| Formula | Symmetry | Functional | Result |
|---|---|---|---|
| Sc2TiRu5Si2 | P4/mbm, tetragonal | DFT-r2SCAN | field gradient Vzz (Sc) -2.48 ×10²¹ V/m²; field gradient's asymmetry (Sc) 0.78; quadrupole coupling size (Sc) 13.2 MHz; highest NQR line (Sc) 2.64 MHz; field gradient Vzz (Ti) -0.89 ×10²¹ V/m²; field gradient's asymmetry (Ti) 0.00 |
| Ca2Rh2GeSi | P4mm, tetragonal | DFT-r2SCAN | field gradient Vzz (Rh) -0.83 ×10²¹ V/m²; field gradient's asymmetry (Rh) 0.66; field gradient Vzz (Ge) -2.35 ×10²¹ V/m²; field gradient's asymmetry (Ge) 0.00; quadrupole coupling size (Ge) 11.1 MHz; highest NQR line (Ge) 1.85 MHz |
| BaNb2As2 | I4/mmm | DFT-r2SCAN | field gradient Vzz (Ba) -9.75 ×10²¹ V/m²; field gradient's asymmetry (Ba) 0.00; quadrupole coupling size (Ba) 55.6 MHz; highest NQR line (Ba) 27.8 MHz; field gradient Vzz (Nb) 6.39 ×10²¹ V/m²; field gradient's asymmetry (Nb) 0.00 |
| Zr6FeAl2 | P-62m, hexagonal | DFT-r2SCAN | field gradient Vzz (Fe) 7.30 ×10²¹ V/m²; field gradient's asymmetry (Fe) 0.01; field gradient Vzz (Al) 3.04 ×10²¹ V/m²; field gradient's asymmetry (Al) 0.01; quadrupole coupling size (Al) 10.8 MHz; highest NQR line (Al) 3.24 MHz |
| Zr2CuAl4 | Cmcm, orthorhombic | DFT-r2SCAN | field gradient Vzz (Cu) 4.45 ×10²¹ V/m²; field gradient's asymmetry (Cu) 0.62; quadrupole coupling size (Cu) 23.7 MHz; highest NQR line (Cu) 12.6 MHz |
| NaBi2SbO6 | R3, rhombohedral | DFT-r2SCAN | field gradient Vzz (Na) 0.85 ×10²¹ V/m²; field gradient's asymmetry (Na) 0.00; quadrupole coupling size (Na) 2.14 MHz; highest NQR line (Na) 1.07 MHz; field gradient Vzz (Sb) 1.93 ×10²¹ V/m²; field gradient's asymmetry (Sb) 0.00 |
| Zr2FePdCu2In2 | P-4m2, tetragonal | DFT-r2SCAN | field gradient Vzz (Pd) -0.84 ×10²¹ V/m²; field gradient's asymmetry (Pd) 0.00; quadrupole coupling size (Pd) 13.4 MHz; highest NQR line (Pd) 4.01 MHz; field gradient Vzz (In) -1.83 ×10²¹ V/m²; field gradient's asymmetry (In) 0.41 |
| KCd2AtO6 | R3, rhombohedral | DFT-r2SCAN | field gradient Vzz (K) 1.78 ×10²¹ V/m²; field gradient's asymmetry (K) 0.00; quadrupole coupling size (K) 2.60 MHz; highest NQR line (K) 1.30 MHz; field gradient Vzz (At) 0.42 ×10²¹ V/m²; field gradient's asymmetry (At) 0.00 |